Simulation summary

Hf2TiNb3N6 [P3m1], C substituting for N (site 1 of 6), 1 in 24
functional: r2SCAN
substitution energy: 1.37 eV

WSiC2 [P3m1], substitutional Al on the Si site (site 2 of 3), 1 in 12
functional: PBE
substitution energy: 0.09 eV

IrRu [R-3m], substitutional Pt on the Ru site, 1 in 16
functional: PW91
remark: doubtful: it includes the strain energy of another functional's geometry
substitution energy: 0.01 eV

alpha-Si3N4 [P31c], substitutional Ga on the Si site (site 1 of 2), 1 in 12
functional: MACE-MPA-0+D3(BJ) (machine-learned potential)
substitution energy: 3.04 eV

La4BiSb3 [Pm-3m], substitutional Sn on the Bi site, 1 in 4
functional: MACE-MPA-0 (machine-learned potential)
substitution energy: 1.02 eV

Pt2PdNiSi4 [Pm], substitutional Fe on the Ni site, 1 in 4
functional: RPBE
remark: doubtful: it includes the strain energy of another functional's geometry
substitution energy: 0.11 eV

PdPtGe [P1], substitutional In on the Ge site (site 1 of 3), 1 in 9
functional: PBEsol
substitution energy: 0.41 eV

MgZnSe2 [R-3m], substitutional P on the Se site, 1 in 26
functional: r2SCAN+rVV10
remark: doubtful: it includes the strain energy of another functional's geometry
substitution energy: 2.37 eV

CdGeO3 [R-3c], Sb substituting for Ge, 1 in 8
functional: PBEsol
substitution energy: 1.40 eV

In2GaP2Bi [P3m1], substitutional Si on the Bi site, 1 in 4
functional: PBEsol
remark: doubtful
substitution energy: -0.06 eV

WSeTe [P3m1], substitutional Nb on the W site (site 1 of 4), 1 in 12
functional: PET-OMat-S+D3(BJ) (machine-learned potential)
substitution energy: -1.32 eV

trigonal Te [P3121], I at a substitutional site, 1 in 27
functional: PBE+D3(BJ)
remark: doubtful
substitution energy: -0.10 eV

Co2ZrSi2 [I4/mmm], substitutional Ga on the Si site, 1 in 10
functional: PBE
remark: doubtful: it includes the strain energy of another functional's geometry
substitution energy: 1.18 eV

ScBi2GaO6 [R3], substitutional Pb on the Bi site (site 1 of 2), 1 in 8
functional: MACE-MPA-0+D3(BJ) (machine-learned potential)
substitution energy: 0.75 eV

Pt5CdAs [P4/mmm], Pb substituting for As, 1 in 4
functional: PET-OMAD-S (machine-learned potential)
substitution energy: 1.74 eV

Ga2InN3 [R3], As substituting for N (site 1 of 4), 1 in 12
functional: MACE-MPA-0+D3(BJ) (machine-learned potential)
substitution energy: 1.79 eV

GaAlN2 [Pmc21], substitutional Fe on the Ga site, 1 in 8
functional: PBEsol
remark: doubtful: it includes the strain energy of another functional's geometry
substitution energy: 2.17 eV

Cd3Se2Te [P-3m1], substitutional Bi on the Te site, 1 in 4
functional: PBE
substitution energy: 0.92 eV

Mn2SSe [R-3m], substitutional Sb on the Se site, 1 in 7
functional: PBE
remark: doubtful: it includes the strain energy of another functional's geometry
substitution energy: 2.83 eV

GeSi5C6 [P3m1], substitutional B on the C site (site 5 of 6), 1 in 24
functional: PET-OMat-S (machine-learned potential)
substitution energy: 1.90 eV

GaAl3N4 [P3m1], substitutional Ge on the Ga site, 1 in 4
functional: WC
substitution energy: 2.44 eV

SrAl2Si2 [P-3m1], Cd substituting for Al, 1 in 12
functional: LDA
remark: doubtful: it includes the strain energy of another functional's geometry
substitution energy: 0.62 eV

K2MgZnF6 [I4/mmm], Na substituting for K, 1 in 6
functional: PBE+D4
substitution energy: 0.54 eV

Zr3STe5 [P3m1], Se substituting for Te (site 4 of 5), 1 in 20
functional: SevenNet-l3i5 (machine-learned potential)
remark: doubtful: it includes the strain energy of another functional's geometry
substitution energy: -0.65 eV

WMo3S8 [Pmm2], substitutional Bi on the Mo site (site 2 of 3), 1 in 6
functional: PBE
remark: doubtful: it includes the strain energy of another functional's geometry
substitution energy: 6.30 eV

In2GaAsSb2 [P3m1], substitutional Se on the Sb site (next to 1 Ga and 3 In), 1 in 8
functional: MACE-MPA-0 (machine-learned potential)
substitution energy: -0.62 eV

ZrTi3N4 [Pm-3m], Hf substituting for Zr, 1 in 4
functional: PET-OMat-S (machine-learned potential)
substitution energy: -0.32 eV

ZrSnSe4, substitutional Ga on the Sn site in a sheet, 1 in 6
functional: PBEsol
substitution energy: 0.22 eV

cubic ReO3, substitutional N on the O site, 1 in 24
functional: SevenNet-l3i5 (machine-learned potential)
substitution energy: 3.38 eV

Hf3CN2 [C2/c], substitutional O on the N site (site 1 of 2), 1 in 12
functional: SevenNet-l3i5 (machine-learned potential)
substitution energy: -1.09 eV

SrPd2As2 [I4/mmm], La substituting for Sr, 1 in 5
functional: PET-OMAD-S (machine-learned potential)
substitution energy: -0.68 eV

ScTaC2 [R-3m], O substituting for C, 1 in 14
functional: PBE
substitution energy: -4.41 eV